Compound; Space group; Case; Theory; Calculated VBM–CBM gap [eV]
WSiC2; #156; +2.4% equibiaxial strain in (10-10), other strain components zero; PBE; 0.00